DFT results

## Sc5Mg2Pd2In (space group P4/mbm)
DFT (r2SCAN) results
bare Drude plasma energy: 2.69 eV
unscreened plasma energy (minimum over polarisation directions): 1.98 eV
energy of the lowest plasmon mode: 11.90 eV
−ε′/ε″ (633 nm): 0.09
solar-weighted absorptance of an optically thick sample: 43 %
luminous transmittance T_lum for a 10 nm thin film: 29 %

## La3YIr2 (space group C2/m)
DFT (r2SCAN) results
intraband plasma frequency: 2.28 eV
RMS Fermi velocity: 2.85 ×10⁵ m/s
resistivity–mean free path product (ρλ): 29.0 ×10⁻¹⁶ Ω m²
min. plasma freq.: 1.96 eV
largest intraband plasma frequency: 2.46 eV
ρλ product along the best axis: 25.6 ×10⁻¹⁶ Ω m²

## Ca3Pd2Au9 (space group Immm)
DFT (r2SCAN) results
intraband plasma frequency: 4.13 eV
RMS Fermi velocity: 6.28 ×10⁵ m/s
resistivity–mean free path product (ρλ): 19.7 ×10⁻¹⁶ Ω m²
min. plasma freq.: 3.71 eV
largest intraband plasma frequency: 4.42 eV
ρλ product along the best axis: 16.4 ×10⁻¹⁶ Ω m²

## HfPdAuIn (space group F-43m)
DFT (r2SCAN) results
mean Bader basin volume V_Bader of Hf: 13.7 Å^3
mean Bader basin volume V_Bader of Pd: 19.9 Å^3
mean Bader basin volume V_Bader of Au: 22.5 Å^3
mean Bader basin volume V_Bader of In: 17.0 Å^3